Calculated properties

| formula | symmetry | case | method | remark | result |
|---|---|---|---|---|---|
| Ni3P | I-4 | - | RPBE//rev-vdW-DF2 | not checked against measurements | formation energy from the elements (from solid Ni and black phosphorus) -0.43 eV/atom |
| otherwise H-covered 2×1 Si(001) under an in-plane strain of −1.5% | - | reaction Cl* + H* → HCl(g) (recombinative desorption; both atoms leave one Si atom) with both atoms from the first of two neighbouring top atoms that aren't dimerised (SiH-Cl and SiH-H), lateral cell area of 2.29 nm² | r²SCAN+rVV10 | - | zero-point vibrational energy correction to the barrier height -0.12 eV; zero-point vibrational contribution to the energy of reaction to the separated products -0.08 eV |
| the gas-phase reaction SnH2(OH2) → SnH2 + H2O | - | - | a collision-limit estimate on ωB97M-V//PBE0-D3(BJ) | not checked against measurements | maximum possible log10 k∞ at 200 °C, k∞ in s⁻¹ 10.5; maximum possible log10 k∞ at 300 °C, k∞ in s⁻¹ 11.4; maximum possible log10 k∞ at 400 °C, k∞ in s⁻¹ 12.1 |
| monoclinic (P21/c) ZrO2 with Pb on 3.12% of the cation sites and compensating vacancies on 1.56% of the O sites | - | stress-free, one quasi-random Zr31PbO63 cell | PBEsol | - | mean static dielectric constant at fixed strain 21.3; minimum principal value of the static relative permittivity tensor at fixed strain 17.5; middle eigenvalue of the static dielectric tensor at fixed strain 22.4; highest principal static relative permittivity at constant strain 23.8 |
| gas-phase reaction SiF(CH3)3 → SiF(CH2)(CH3) + CH4 | - | - | RPBE//PBE0-D3(BJ) | the same calculation in ωB97M-V missed its lab check on main-group barriers | Eyring activation enthalpy at 298 K (single step) 338.9 kJ/mol |
| amorphous Si₃N₄ film surface with NH₂ and NH site densities of 4.3 and 4.3 nm⁻², respectively | - | reaction N-H* + Ru(tmm)(CO)3 → N-Ru(CO)3(tmm·H)* (Ru(tmm)(CO)3 = tricarbonyl(trimethylenemethane)ruthenium) at a full inhibitor layer of acetylacetone (enol) (bound by Hacac + NH2* → C5H7O2* + NH3; 3.4 per nm²), less one molecule per cell,, lateral cell area 1.16 nm², under 10 Pa of gas | transition-state theory on HSE06-D3(BJ)//r²SCAN+rVV10 | not checked against measurements; its edge-sharing tetrahedra may be unusually reactive; one patch of a glass that a learned potential made; the slab has a lower form; with estimated vibrations | lg(k/s⁻¹) for the reaction starting from the adsorbed state, 250 °C -15.1 |
| alpha-quartz SiO2 | P3221 | P on Si's site next to interstitial F, charge +1, C1 symmetry, atom: the defect's F, with 1 Si as neighbours | r2SCAN | - | largest wavenumber from the one-atom partial Hessian (rest of the lattice frozen) 625 cm⁻¹; single-atom vibrational frequency along the axis of intermediate stiffness with all other atoms frozen 267 cm⁻¹; Einstein wavenumber along the softest principal axis (all other atoms fixed) 238 cm⁻¹ |
| clean Mo(110) surface | - | reaction Ru(tmm)(CO)3 → Ru(tmm)(CO)2* + CO* (Ru(tmm)(CO)3 = tricarbonyl(trimethylenemethane)ruthenium) at a full inhibitor layer of acetic acid (bound by AcOH → C2H3O* + O* + ½ H2; 3.9 per nm²), lateral cell area 1.54 nm², under 10 Pa of gas | transition-state theory on optB88-vdW//r²SCAN+rVV10 | not checked against measurements; from a constrained structure, not a true saddle; the product can fall back, so it assumes a further step that takes 1 s; with estimated vibrations | base-10 logarithm of the per-site net rate in s⁻¹ at 150 °C, assuming no competing reactions -7.6; base-10 logarithm of the per-site net rate in s⁻¹ at 250 °C, assuming no competing reactions -8.1; base-10 logarithm of the per-site net rate in s⁻¹ at 350 °C, assuming no competing reactions -9.2 |
| amorphous Al₂O₃ with 7.2 OH per 100 Å² of surface | - | reaction O-H* + MoOCl4 → O-MoOCl3* + HCl at a full inhibitor layer of acetic acid (bound by AcOH + OH* → C2H3O2* + H2O; 5.4 per nm²), less one molecule per cell,, lateral cell area 1.11 nm², under 10 Pa of gas | transition-state theory on r²SCAN+rVV10 | not checked against measurements; a surface atom is drawn up, over an unknown barrier; an unconfirmed saddle; one patch of a glass that a learned potential made; the reference layer relaxed to a lower form; the slab has a lower form; with estimated vibrations | Arrhenius parameter Ea for the rate constant from the adsorbed state at 400 °C 1.66 eV; log10 of the attempt frequency for reaction from the adsorbed state in s⁻¹ at 400 °C 13.2; lg(k/s⁻¹) for the reaction starting from the adsorbed state, 400 °C 0.8; log10 of the reverse rate constant in s⁻¹ at 400 °C 10.8; log10 of the reaction probability at 400 °C -9.1 |
| gas-phase dissociative electron attachment e⁻ + InF3(SMe2) → InF3⁻ + Me2S | - | - | ωB97M-V//ωB97X-D3(BJ) | not checked against measurements | 0 K thermochemical limit for the reaction -1.18 eV |
| surface dissociation step CH₃CHCHC* + * → CH₂CHCHC* + H* on Al/Sc-terminated Al₃Sc(111) | - | - | optB88-vdW//rev-vdW-DF2 | the same calculation in rev-vdW-DF2 missed its lab check | forward activation barrier from the adsorbed reactant 0.85 eV |
| rutile TiO₂ with 1 Ti replaced by Zr in a supercell of 8 formula units | - | (001) film at +2% biaxial strain, space group P1, the ideal rutile cell's axes a ≤ b, single domain at 0 K and fixed strain | PBEsol | the same calculation in r2SCAN+rVV10 missed its lab check; functionals disagree on how polar it is; the cell is polar, so this may be a frozen ferroelectric's response; undoped rutile TiO2 comes out much too soft | orientationally averaged static dielectric constant 177; out-of-plane ε(0) 207; static dielectric tensor component εaa 133; εb(0) 191; static permittivity parallel to the c axis 207 |
| bare TiN(100) surface | - | tricarbonyl(1,3-cyclohexadiene)ruthenium adsorbed on a full inhibitor layer of acetic acid (bound by AcOH → C2H3O2* + ½ H2; 5.6 per nm²), less one molecule per cell,, slab cell with a surface area of 1.78 nm² | rev-vdW-DF2//r²SCAN+rVV10 | not checked against measurements | molecular ΔE_ads (negative for binding) -1.01 eV |
| amorphous phase of HfSi | - | generated by melt quenching | PBEsol | a learned potential made the glass | shortest Hf–Hf distance 2.76 Å; shortest d(Hf–Si) 2.49 Å; shortest Si–Si distance 2.24 Å |
| monoclinic ZrO₂ (P21/c) alloyed with Ti at 6.25% of the metal sites | - | +3% biaxial strain relative to the polar phase's (001) plane, lowest-energy orientation for this phase, one Zr₃₀Ti₂O₆₄ SQS cell | r²SCAN+rVV10 | - | mean net Bader charge of Ti 2.34 e; mean net Bader charge of Zr 2.68 e; mean net Bader charge of O -1.33 e |
| otherwise clean Si(001)-2×1 with one Sn atom replacing the atom at the nearest equivalent top site not bonded to the site | - | reaction H* + H* → H2(g) (recombinative desorption) at the two atoms of one dimer (Si-H and Si-H), lateral cell area of 2.36 nm² | rev-vdW-DF2//r²SCAN+rVV10 | not checked against measurements | E_rxn to fully separated products 1.77 eV; surface reaction energy excluding product desorption 1.70 eV; energy required to desorb the gaseous product 0.07 eV |
| the reaction SiHN(C(CH3)(NCH3))(CH3)* → Me-amd* + SiH* on Rh(111) | - | Me-amd: N,N'-dimethylacetamidinate | rev-vdW-DF2 | - | d(N–Si) at the transition state for the bond being cleaved 2.35 Å; absolute value of the transition-state imaginary frequency, frozen slab 193 cm⁻¹; q_Bader(ads) at the TS 0.63 e; ZPE(TS) − ZPE(reactant state) -0.03 eV |
| ZnInGaO4 | R3m | Mg on Ga's site | r2SCAN | - | Mg–O nearest-neighbour bond length for charge 0 1.96 Å; displacement of Mg from the lattice site in charge state 0 0.03 Å; Mg–O nearest-neighbour bond length for charge -1 1.97 Å; displacement of Mg from the lattice site in charge state -1 0.01 Å |
| amorphous oxide with a metal composition of In:Ga:Zn = 3:2:1 | - | In atom (bonded to 6 O; 2.32 Å from the defect) at an O vacancy (charge 0; the missing O was bonded to 2 In and 2 Ga; nearest metals In at 1.9 Å, Ga at 2.2 Å, In at 2.3 Å, Ga at 2.4 Å and In at 2.9 Å) | r2SCAN | such values missed their lab check, which had only other elements; a learned potential made the glass | ¹¹⁵In nuclear quadrupole coupling constant (C_Q) 162 MHz; EFG asymmetry parameter η 0.40 |
| zinc-blende-type AlN alloyed with Mg and Hf at cation fractions of 8.33% and 8.33%, respectively | - | cell and ions relaxed to zero stress, single Al₄₀Mg₄Hf₄N₄₈ SQS cell | r2SCAN | not checked against measurements | unit-cell edge length a 4.445 Å |
| wurtzite-type Al₀.₆₇Sc₀.₃₃N with charge-balanced vacancy concentrations of 2.08% on the cation sublattice and 2.08% on the N sublattice | - | cell and ions relaxed to zero stress, one Al₃₁Sc₁₆N₄₇ SQS cell, single ferroelectric domain | r²SCAN+rVV10 | - | piezoelectric tensor component e33 2.62 C/m2; piezoelectric tensor component e31 -0.67 C/m2; piezoelectric tensor component e15 -0.21 C/m2; piezoelectric modulus e31,f of a laterally clamped film -2.47 C/m2 |
| borophosphosilicate glass with three B and two P to 14 Si (modelled as Si28B6P4O75) | - | reaction P=O + HF → P(F)-OH of one molecule with one P=O bond, mean over 3 typical bonds | r²SCAN+rVV10 | this method missed its lab check on reaction energies; the glass is a bond-switching model | energy of reaction from the separated gas molecule and glass, negative when energetically favored -0.28 eV |
| gas-phase dissociation CH2CHO⁺ (rearranged) → CHCHO⁺ (rearranged) + H | - | parent molecule: vinoxy radical | ωB97M-V//ωB97X-D3(BJ) | not checked against measurements | dissociation energy at 0 K 1.99 eV |
| electron-induced dipolar dissociation of gaseous (CF₃)₂CO into CF₃CO⁺ and CF₃⁻ | - | parent molecule: hexafluoroacetone | B2GP-PLYP-D3(BJ)//ωB97X-D3(BJ) | not checked against measurements | 0 K thermochemical limit for the reaction 10.30 eV |
| ionization of the monoanion [Si(C₄H₄O₆)(OH)₃]⁻ to the dianion [Si(C₄H₃O₆)(OH)₃]²⁻ and H⁺ in aqueous media | - | ligand, in any protonation state: L-tartrate | ωB97M-V/SMD//B3LYP-D4 with no outer waters and a literature proton hydration energy | this method missed its lab check; the method's mean absolute error on like measurements is 4.1 log units | −log Ka at 25 °C 2.7; standard Gibbs free energy of reaction at 25 °C 15.2 kJ/mol |
| reaction CF₃OCH₃(g) → CF₃OCH₂(g) + H(g) | - | parent molecule: methyl trifluoromethyl ether | CCSD(T)//ωB97X-D3(BJ) | not checked against measurements | dissociation energy at 0 K 4.28 eV |
| In | No. 139 | γ-line for a rigid shift of 1/2[11̄1̄] on the (110) plane | LDA on r²SCAN geometries | not checked against measurements | unstable SFE with out-of-plane relaxation only 128 mJ/m² |
| gaseous Mo(NCMe)2 | - | name: bis(acetonitrile)molybdenum | ωB97M-V without VV10//ωB97X-D3(BJ) | not checked against measurements | mean static electronic polarisability 31.7 Å^3 |
| wz-GaN with a cation-site Sc concentration of 33.3% | - | (0001) film, -2% biaxial strain, Ga₃₂Sc₁₆N₄₈ SQS cell, homogeneous polarization switching via the h-BN-like structure | r²SCAN+rVV10 | this method missed its lab check; real films switch at far lower fields | Ec,int from the path's maximum slope, forward direction 33.7 MV/cm; backward intrinsic coercive field (maximum-slope estimate from the switching path) 33.8 MV/cm |
| amorphous oxide with a metal composition of In:Ga:Zn = 2:2:1 | - | O atom (bonded to 1 In, 1 Ga and 1 Zn at 1.86 to 2.14 Å), pristine, quenched model 2 | LAK on r²SCAN geometries | such values missed their lab check; a learned potential made the glass | C_Q (e²qQ/h) of ¹⁷O 4.30 MHz |
| reaction Ni(iPr-dad)2(g) + 2/3 Si3H8(g) → NiSi2(s) + 4 CH3C(CH2)NH2(g) + 2 C2H4(g) + 2/3 H2(g) | - | iPr-dad: 1,4-diisopropyl-1,4-diazabutadiene | RPBE//rev-vdW-DF2 | this method missed its lab check, putting depositions too far uphill | ΔEel for the reaction -1.15 eV; Gibbs free energy change at 200 °C for gaseous reactants and products each at 1 bar -5.20 eV; Gibbs free energy change at 300 °C for gaseous reactants and products each at 1 bar -6.03 eV; Gibbs free energy change at 400 °C for gaseous reactants and products each at 1 bar -6.86 eV |
| AlAs | - | point defect Mgᵢ, defect charge of +2 | PBEsol | - | Mg–As interatomic distance (4 closest As neighbours) 2.53 Å; k_stretch(Mg–As) for the 4 nearest As atoms 4.4 eV/Å²; Mg–Al interatomic distance (6 closest Al neighbours) 2.96 Å; k_stretch(Mg–Al) for the 6 nearest Al atoms 1.9 eV/Å² |